First-principles data

ScBN2 (P3m1)
functional: DFT (PBE)
orientationally averaged effective hole mass (harmonic average): 1.004 m₀